Calculated properties

With DFT (PBEsol), we obtain for Ru4Pd2Ag7Zn2Ge2Si in P4/mmm, No. 123 a theoretical density of 10.55 g cm⁻³, an energy above the convex hull of competing phases of 55 meV/atom and a density of states at the Fermi level of 0.35 per eV per atom. Calculations on Sr4Cu2O7 in P4/mbm with r2SCAN+U yield a theoretical density of 5.23 g cm⁻³. With DFT (r2SCAN), we obtain for Mn4Co4SbAs3 in P-43m, No. 215 a theoretical density of 7.50 g cm⁻³, an energy above the convex hull of competing phases of 89 meV/atom, a cohesive energy of 3.79 eV/atom and a density of states at the Fermi level of 0.54 per eV per atom. With optB86b-vdW, we obtain for GeSe (germanium selenide) in Pmc21, No. 26 (no spin) a theoretical density of 5.28 g cm⁻³. Experimentally, GeSe (orthorhombic, Pnma) has a density of 5.52 g/cm³.